DFT results

| formula | symmetry | theory | result |
|---|---|---|---|
| F₁₁Mn₅O | P1, triclinic | r2SCAN+U | saturation magnetic polarisation J_s 1.13 T |
| Rb3CeF6 | Fm-3m | r2SCAN+U | saturation magnetic polarisation J_s 0.049 T |
| NiO₈PdV₂ | P3̄m1, trigonal | r2SCAN+U | saturation magnetic polarisation J_s 0.16 T |
| InMn₃Pd₁₂ | P4/mmm, tetragonal | r2SCAN | saturation magnetic polarisation J_s 0.71 T; spin polarization at the Fermi level -28 % |
| O₆PdPuSr₂ | R3̄, rhombohedral | r2SCAN+U | saturation magnetic polarisation J_s 0.34 T |
| Ba₂O₆PuTh | C2/m, monoclinic | r2SCAN+U | saturation magnetic polarisation J_s 0.26 T |
| Co₉MnNb₂ | P4/mmm, tetragonal | r2SCAN | saturation magnetic polarisation J_s 1.07 T; spin polarization at the Fermi level -70 % |
| Cr4Fe5 | I4/mmm | r2SCAN | saturation magnetic polarisation J_s 1.24 T; spin polarization at the Fermi level 22 % |